Computed values

Task: estimate the BEEF-vdW result for ZrNiSi2 [Pmn21].
Answer: volume 14.5 Å³/atom

Q: What does HISS give for AlTa2W8 [C2/m]?
A: The density of states within about 0.4 eV of the Fermi level is 0.388 states/eV per atom.

Task: estimate the MACE-MPA-0 (machine-learned potential) result for Lu4O14PbSn3 [R-3m, rhombohedral].
Answer: bulk modulus 187 GPa

Task: estimate the hybrid DFT (HSE06) result for AlIn2Se4 [P-42c, tetragonal].
Answer: calculated band gap 0.00 eV

Q: What does DFT (r2SCAN) give for Al2C2Cr3Nb [P3m1, trigonal] (-3% (0001) biaxial strain, out-of-plane dimension fixed)?
A: The energy relative to the unstrained cell is 33.15 meV/atom and the mean in-plane stress, positive in tension is -15.98 GPa.

Q: What does DFT (PBEsol) give for S2Sn [Fd-3m, cubic] (shear strain of +3.6% between the [001] and [110] directions)?
A: The mean electron effective mass is 0.37 m_e.

Q: What does MS-PBEl give for CoGe4Nb4Pt3 [Pm, monoclinic]?
A: The density of states within about 0.4 eV of the Fermi level is 0.583 states/eV per atom.

Task: estimate the hybrid DFT (HSE06) result for Ag7Zn3 [C2/m, monoclinic] (-2% (001) biaxial strain).
Answer: volume 16.6 Å³/atom